Computed values

r2SCAN predicts that a Pt_{Nb} center in CrB-type niobium monoboride (sublattice concentration 1/14) has a density of states within about 0.4 eV of the Fermi level of 0.297 states/eV per atom.

TM predicts that a Pd_{Ga} center in chalcopyrite copper gallium ditelluride in No. 122 (sublattice concentration 1/10) (remark: doubtful: it includes the strain energy of another functional's geometry) has a substitution energy of 1.2 eV.

r2SCAN predicts that an Au5 Sr1 Zn1(100) slab in No. 119 (7.1 Å thick) has a mean distance to the nearest neighbour of 2.758 Å, a distance between the film's outermost nuclei of 5.937 Å and a shortest distance between two atoms of 2.607 Å.

PET-OMat-S (machine-learned potential) gives a Pd4 Rh1 Ti5(101) slab in No. 123 (8.4 Å thick) a surface energy of 1.9 J/m2.

PBEsol+DMFT predicts that Al2 Co1 Fe4 in No. 166 has a largest lasting moment of a d shell in the paramagnet of 1.846 μB and a largest instantaneous moment of a d shell of 2.347 μB.

r2SCAN predicts that Bi2 Ru1 in No. 58 has a volume of 24 Å³/atom.

HSE06 gives Ta substituting for Ag in Ag2ZnSnS4 in I-42m (1 in 10) a calculated widest gap near the Fermi level of 1.096 eV and a calculated gap between filled and empty levels of 1.096 eV.

r2SCAN predicts that Sc4BiSe3 in I4/mmm has a volume of 22 Å³/atom.